Simulation summary

We ran LAK on r2SCAN geometries on an O atom (bonded to 2 In and 1 Zn; 3.06 Å from the defect) at an O vacancy with one H 3.4 Å away (charge -1; as H on metal; the missing O was bonded to 3 In and 1 Zn; the metals nearest to the vacant site are Ga at 1.6 Å, In at 1.7 Å, In at 2.4 Å, Zn at 3.0 Å and In at 3.6 Å) in amorphous In-Ga-Zn oxide (In:Ga:Zn = 2:1:1) (remark: such values missed their lab check; a learned potential made the glass; metals trap two of the electrons, and in HSE06 such forms are almost never as stable as charge +1) and found that its ¹⁷O quadrupolar coupling constant C_Q is 3.76 MHz. We ran r2SCAN meta-GGA on an O atom (bonded to 1 In and 2 Ga; 2.69 Å from the defect) at an O vacancy holding one H (charge -1; as H on metal; the missing O was bonded to 1 In and 2 Ga; nearest metals Ga at 1.7 Å, In at 2.0 Å, Ga at 3.0 Å, Ga at 3.5 Å and Ga at 3.5 Å) in amorphous In-Ga-O with In:Ga = 1:1 (remark: such values missed their lab check; a learned potential made the glass; it may ionize in a larger cell; metals trap two of the electrons, and in HSE06 such forms are almost never as stable as charge +1; includes a lasting rearrangement of the glass) and found that its ¹⁷O quadrupolar coupling constant C_Q is 5.28 MHz and its quadrupolar asymmetry parameter η$_Q$ is 0.50. We ran r2SCAN meta-GGA on an O atom (bonded to 1 In, 1 Ga and 1 Zn; 3.35 Å from the defect) at an O vacancy (charge +2; the missing O was bonded to 1 In, 1 Ga and 1 Zn; nearest metals Ga at 2.4 Å, Zn at 2.6 Å, In at 2.6 Å, Ga at 2.8 Å and Ga at 2.9 Å) in amorphous 1:4:1 indium-gallium-zinc oxide (remark: such values missed their lab check; a learned potential made the glass) and found that its ¹⁷O quadrupolar coupling constant C_Q is 5.53 MHz and its quadrupolar asymmetry parameter η$_Q$ is 0.26. When an O atom (bonded to 2 Ga and 1 Zn; 2.87 Å from the defect) at interstitial H (charge -1; as a hydroxyl; nearest metals Zn at 2.5 Å, Ga at 2.5 Å, Zn at 2.6 Å, Zn at 2.7 Å and Zn at 3.0 Å) in amorphous Ga-Zn oxide (Ga:Zn = 1:2) is calculated with HSE06 on r2SCAN geometries (remark: such values missed their lab check; a learned potential made the glass; metals trap two of the electrons, and in HSE06 such forms are almost never as stable as charge +1; includes a lasting rearrangement of the glass), the ¹⁷O quadrupolar coupling constant C_Q is 5.50 MHz. When an O atom (bonded to 3 In at 2.07 to 2.13 Å) in amorphous In-Ga-Zn oxide (In:Ga:Zn = 10:1:1) (defect-free, quenched sample 7) is calculated with LAK on r2SCAN geometries (remark: such values missed their lab check; a learned potential made the glass), the ¹⁷O quadrupolar coupling constant C_Q is 2.90 MHz. When an O atom (bonded to 4 Zn; 3.35 Å from the defect) at interstitial H (charge +1; as a hydroxyl; nearest metals Zn at 2.4 Å, Zn at 2.4 Å, Zn at 2.5 Å, Zn at 2.7 Å and In at 2.7 Å) in amorphous 1:1:4 indium-gallium-zinc oxide is calculated with r2SCAN meta-GGA (remark: such values missed their lab check; a learned potential made the glass), the ¹⁷O quadrupolar coupling constant C_Q is 1.40 MHz and the quadrupolar asymmetry parameter η$_Q$ is 0.31. When an O atom (bonded to 1 In and 2 Zn; 3.46 Å from the defect) at an O vacancy with one H 2.8 Å away (charge -1; as H on metal; the missing O was bonded to 3 In; the metals nearest to the vacant site are In at 1.4 Å, Zn at 2.0 Å, Zn at 2.4 Å, In at 2.5 Å and Zn at 3.2 Å) in amorphous In-Zn oxide (In:Zn = 2:1) is calculated with LAK on r2SCAN geometries (remark: such values missed their lab check; a learned potential made the glass; the structure isn't a minimum in HSE06; it may ionize in a larger cell; metals trap two of the electrons, and in HSE06 such forms are almost never as stable as charge +1), the ¹⁷O quadrupolar coupling constant C_Q is 4.50 MHz. When an O atom (bonded to 2 In, 1 Ga and 1 Zn; to 2 In and 1 Ga without the defect; 3.02 Å from the defect) at an O vacancy with one H 3.6 Å away (charge -1; as H on metal; the missing O was bonded to 2 In and 1 Ga; the metals nearest to the vacant site are Zn at 1.5 Å, In at 1.9 Å, Zn at 2.1 Å, Zn at 2.6 Å and Ga at 3.0 Å) in InGaZnO$_4$ (amorphous, quench rate = 270 K/ps) is calculated with LAK on r2SCAN geometries (remark: such values missed their lab check; a learned potential made the glass; metals trap two of the electrons, and in HSE06 such forms are almost never as stable as charge +1; includes a lasting rearrangement of the glass), the ¹⁷O quadrupolar coupling constant C_Q is -1.59 MHz. We ran LAK on r2SCAN geometries on an O atom (bonded to 3 Ga; to 2 Ga and 1 Zn without the defect; 2.40 Å from the defect) at an O vacancy (charge +2; the missing O was bonded to 2 Ga and 1 Zn; nearest metals Ga at 1.9 Å, Ga at 2.0 Å, Zn at 2.0 Å, Zn at 3.2 Å and Ga at 3.3 Å) in amorphous Ga-Zn-O with Ga:Zn = 2:1 (remark: such values missed their lab check; a learned potential made the glass; includes a lasting rearrangement of the glass) and found that its ¹⁷O quadrupolar coupling constant C_Q is 4.05 MHz. We ran r2SCAN with semicore states on an O atom (bonded to 1 In, 1 Ga and 1 Zn at 1.85 to 2.17 Å) in amorphous In-Ga-Zn oxide (In:Ga:Zn = 4:1:1) (defect-free, quenched sample 5) (remark: such values missed their lab check; a learned potential made the glass; the sign means little, as η is near 1) and found that its ¹⁷O quadrupolar coupling constant C_Q is 4.04 MHz. When an O atom (bonded to 1 In and 3 Zn; 3.37 Å from the defect) at an O vacancy holding one H (charge +1; as H on metal; the missing O was bonded to 1 In and 3 Zn; nearest metals Zn at 1.9 Å, Zn at 2.0 Å, In at 2.3 Å, Zn at 2.6 Å and Zn at 3.4 Å) in amorphous In-Zn-O with In:Zn = 1:2 is calculated with HSE06 on r2SCAN geometries (remark: such values missed their lab check; a learned potential made the glass), the ¹⁷O quadrupolar coupling constant C_Q is -2.06 MHz. When an O atom (bonded to 3 Ga; 3.57 Å from the defect) at an O vacancy (charge 0; the missing O was bonded to 1 Ga and 2 Zn; nearest metals Ga at 1.5 Å, Zn at 1.6 Å, Zn at 2.5 Å, Ga at 3.2 Å and Ga at 3.5 Å) in amorphous Ga-Zn oxide (Ga:Zn = 5:1) is calculated with r2SCAN meta-GGA (remark: such values missed their lab check; a learned potential made the glass), the ¹⁷O quadrupolar coupling constant C_Q is 5.56 MHz and the quadrupolar asymmetry parameter η$_Q$ is 0.50. We ran HSE06 on r2SCAN geometries on an O atom (bonded to 1 In and 2 Ga; to 1 In and 3 Ga without the defect; 3.62 Å from the defect) at an O vacancy (charge 0; the missing O was bonded to 2 In and 1 Ga; nearest metals Ga at 1.4 Å, In at 2.1 Å, In at 2.5 Å, Ga at 2.9 Å and Ga at 3.3 Å) in amorphous In-Ga oxide (In:Ga = 1:2) (remark: such values missed their lab check; a learned potential made the glass) and found that its ¹⁷O quadrupolar coupling constant C_Q is 5.85 MHz. When an O atom (bonded to 1 In and 2 Ga; 2.87 Å from the defect) at an O vacancy (charge 0; the missing O was bonded to 3 Ga; nearest metals Ga at 1.4 Å, Ga at 1.7 Å, Ga at 2.8 Å, Ga at 3.1 Å and Ga at 3.3 Å) in amorphous In-Ga-O with In:Ga = 1:5 is calculated with LAK on r2SCAN geometries (remark: such values missed their lab check; a learned potential made the glass; includes a lasting rearrangement of the glass), the ¹⁷O quadrupolar coupling constant C_Q is 5.71 MHz. We ran HSE06 on r2SCAN geometries on an O atom (bonded to 1 In and 3 Zn; 3.42 Å from the defect) at an O vacancy (charge +2; the missing O was bonded to 4 Zn; nearest metals Zn at 1.9 Å, Zn at 2.0 Å, Zn at 2.1 Å, Zn at 2.9 Å and Zn at 3.3 Å) in amorphous In-Zn-O with In:Zn = 1:5 (remark: such values missed their lab check; a learned potential made the glass) and found that its ¹⁷O quadrupolar coupling constant C_Q is 2.69 MHz. When an O atom (bonded to 3 In and 1 Zn at 1.97 to 2.28 Å) in amorphous In-Zn oxide (In:Zn = 5:1) (defect-free, quenched sample 5) is calculated with LAK on r2SCAN geometries (remark: such values missed their lab check; a learned potential made the glass), the ¹⁷O quadrupolar coupling constant C_Q is 2.22 MHz.